Computed values

Rh4Cu (I4/m)
functional: DFT (r2SCAN)
shear modulus: 123 GPa
Young's modulus: 318 GPa
Poisson ratio: 0.29
density: 11.8 g/cm³
hydrostatic bulk modulus: 256 GPa
universal anisotropy index: 0.50

Fe$_5$IrPt$_2$ (#139)
functional: DFT (r2SCAN)
shear modulus: 61.2 GPa
Young's modulus: 167 GPa
Poisson ratio: 0.37
density: 13.3 g/cm³
hydrostatic bulk modulus: 210 GPa
universal anisotropy index: 2.3

CrRhP (#62)
functional: DFT (r2SCAN)
shear modulus: 91.5 GPa
Young's modulus: 235 GPa
Poisson ratio: 0.28
density: 7.65 g/cm³
hydrostatic bulk modulus: 180 GPa
universal anisotropy index: 0.10

ScRu$_3$Ga$_2$ (#164)
functional: DFT (r2SCAN)
shear modulus: 86.7 GPa
Young's modulus: 227 GPa
Poisson ratio: 0.31
density: 9.41 g/cm³
hydrostatic bulk modulus: 198 GPa
universal anisotropy index: 0.12